Compound & Symmetry & Functional & Remark & Result & experiment \\
\hline
SnTe & Pnma & rVV10 & - & ρ$_{calc}$ 6.002 g/cm^3; average nearest-neighbor distance 3.011 Å; a 12.58 Å; b 4.561 Å; lattice constant c 4.751 Å; mean bond length between the Te site and its 3 nearest neighbours 3.048 Å & SnTe (cubic, Fm-3m): density = 6.45 g/cm³ \\
Ru & Fm-3m & DFT-PBEsol & doubtful & ρ$_{calc}$ 12.57 g/cm^3; average nearest-neighbor distance 2.663 Å & Ru (hexagonal close packed, P63/mmc): density = 12.2 g/cm³ \\
Sc$_{3}$Y$_{2}$AlN$_{6}$ & No. 12 & DFT-PBEsol & - & ρ$_{calc}$ 4.964 g/cm^3; average nearest-neighbor distance 2.215 Å; a 10.62 Å; b 3.200 Å; lattice constant c 9.239 Å; lattice angle β of the conventional cell 115.5 degrees & - \\
WPb2 & P6222 & DFT-r2SCAN & - & ρ$_{calc}$ 14.94 g/cm^3; average nearest-neighbor distance 2.970 Å; a 5.517 Å; lattice constant c 7.567 Å; mean bond length between the Pb site and its 10 nearest neighbours 3.108 Å & - \\